Calculated properties

In$_{2}$SnTe (I-42d) by r2SCAN meta-GGA -> computed band gap 0.0 eV
B8 beryllium selenide by r2SCAN meta-GGA -> shear modulus 21 GPa, Young's modulus 60 GPa
AlVO$_{3}$ (R3c) by classical Monte Carlo in a field (on HSE06's couplings and r2SCAN+U's moments) -> peak entropy change in 5 T per volume 66 mJ/(cm³ K), peak entropy change in 5 T 14.6 J/(kg K)
MgS2O6F2 (P-3) by r2SCAN+rVV10 -> density 2.58 g/cm³, energy above competing phases -41 meV/atom, cohesive energy 4.45 eV/atom